First-principles data

| Formula | Symmetry | Case | Method | Remark | Result |
|---|---|---|---|---|---|
| Sr₂Pd₄Zn₅ | Fmmm, #69 | - | DFT-PBEsol | - | density of states within about 0.4 eV of the Fermi energy 0.360 states/eV per atom |
| ZnAl | P4/mmm, #123 | Mg_Zn center, 1/16 substitution | DFT-r2SCAN | - | density of states within about 0.4 eV of the Fermi energy 0.314 states/eV per atom |
| Hf₂AuN | P6₃/mmc, #194 | Sb_Au center, 1/8 substitution | MS1 | - | density of states within about 0.4 eV of the Fermi energy 0.419 states/eV per atom |
| Ti₆Ni₃AgAl₂ | I4mm, #107 | - | DFT-PBEsol | - | density of states within about 0.4 eV of the Fermi energy 1.128 states/eV per atom; polycrystalline shear modulus in the Voigt-Reuss-Hill approximation 44.65 GPa; polycrystalline Young's modulus (Hill) 120.3 GPa; excess enthalpy over a mechanical mixture of P4/mmm Ti₃Ni₂Al and P4/mmm Ti₃Ag₂Al 34.82 meV per atom; Poisson's ratio (Voigt–Reuss–Hill average) 0.347; v_L (polycrystal) 5.647 km/s |
| RhSn₂ | I4/mcm, #140 | Bi_Sn center, 1/16 substitution | mBEEF | - | density of states within about 0.4 eV of the Fermi energy 0.381 states/eV per atom |
| Fe2Pd | Fd-3m | neutral Pd-on-Fe antisite, 24-atom cell | DFT-PBEsol | - | density of states within about 0.4 eV of the Fermi energy 0.845 states/eV per atom; electron spin polarization in an energy window around E_F -15.81 %; net spin magnetic moment per cell 37.58 μ_B; largest local spin magnetic moment μ_spin 2.379 μ_B |
| Sr₃YZn₄ | P4/mmm, #123 | V_Zn⁰ center (8-fold site), 32 atoms per supercell | r2SCAN+SOC | - | density of states within about 0.4 eV of the Fermi energy 0.667 states/eV per atom |
| TiVO₄ | Pnc2, #30 | v_V⁰ center, 24 atoms per supercell | DFT-HSE06 | - | density of states within about 0.4 eV of the Fermi energy 0.002 states/eV per atom; net spin magnetic moment per cell 1 μ_B; largest local spin magnetic moment μ_spin 0.469 μ_B |
| CeNiAl₄ | Cmcm, #63 | - | DFT-r2SCAN | doubtful: the average over energy may be far from the value at the Fermi level itself, and can even change the other way | density of states within about 0.4 eV of the Fermi energy 1.252 states/eV per atom |
| Ni₅Si | Cmmm, #65 | V_Ni⁰ center (site 2 of 3), 36 atoms per supercell | DFT-PBEsol | - | density of states within about 0.4 eV of the Fermi energy 1.170 states/eV per atom; electron spin polarization in an energy window around E_F -10.57 %; largest local spin magnetic moment μ_spin 0.162 μ_B |
| Ag₃Zn₃In | P6₃/m, #176 | V_Ag⁰ center, 28 atoms per supercell | DFT-r2SCAN | - | density of states within about 0.4 eV of the Fermi energy 0.256 states/eV per atom |
| HfNbZn₂ | P4/mmm, #123 | Ti_Hf center, 1/8 substitution | DFT-PBEsol | - | density of states within about 0.4 eV of the Fermi energy 0.656 states/eV per atom |